Formula	Symmetry	Case	Method	Remark	Result
monoclinic Ca<sub>4</sub>Bi<sub>4</sub>O<sub>8</sub>I<sub>3</sub>Br	Cm	-	HSE	doubtful: it includes the strain energy of another functional's geometry	ΔE<sub>mix</sub> vs. Cmcm CaBiO<sub>2</sub>I and Cmcm CaBiO<sub>2</sub>Br 2.078 meV atom⁻¹
monoclinic Mg<sub>2</sub>Cd<sub>3</sub>S<sub>3</sub>Te<sub>2</sub>	Cm	neutral interstitial H atom, 30-atom cell, from the pure elements	PET-OMAD-S (machine-learned potential)	-	formation energy E<sub>f</sub> 0.69 eV
Rh2CoSe6	C2/m	-	r²SCAN	-	atomic volume 18.5 A^3/atom
tetragonal SrGa<sub>2</sub>Al<sub>6</sub>	P4/mmm	neutral Al-on-Ga antisite defect, 36-atom cell, from the pure elements	LDA	doubtful: it includes the strain energy of another functional's geometry	formation energy E<sub>f</sub> 0.41 eV
orthorhombic Fe<sub>5</sub>Ni<sub>6</sub>Cu	Cmmm	(010) slab, 15.8 Å film	GGA-PBEsol	-	N(E) within ~0.2 eV of E<sub>F</sub> 0.836 states/eV per atom; electron spin polarization in an energy window around E<sub>F</sub> -52.03 %; largest on-site spin moment 3.026 μ_B
ZnO	Pbca	neutral Zn vacancy, 32-atom cell, Zn-rich	PET-OMat-S (machine-learned potential)	-	formation energy E<sub>f</sub> 5.25 eV
orthorhombic Ba<sub>3</sub>In<sub>2</sub>Ge<sub>2</sub>	Immm	(100) slab, 11.2 Å film	MS-B86bl	-	N(E) within ~0.2 eV of E<sub>F</sub> 0.996 states/eV per atom
trigonal Ti<sub>5</sub>TaAl<sub>2</sub>C<sub>4</sub>	P-3m1	neutral Ta monovacancy, 48-atom cell	GAM	-	N(E) within ~0.4 eV of E<sub>F</sub> 0.294 states/eV per atom